Simulation summary

compound	space group	case	functional	remark	formation energy [eV]
TiBiAl$_{2}$O$_{6}$	R3	V$_{O}^{0}$ (site 2 of 2), 40-site supercell, all Δμ = 0 relative to the elemental phases	MACE-MPA-0 (machine-learned potential)	-	5.8
HfSn$_{4}$S$_{9}$Se	-	Se$_{S}^{0}$ (site 3 of 9) in a sheet, 30-site supercell, all Δμ = 0 relative to the elemental phases	optB88-vdW	doubtful: it includes the strain energy of another functional's geometry	0.4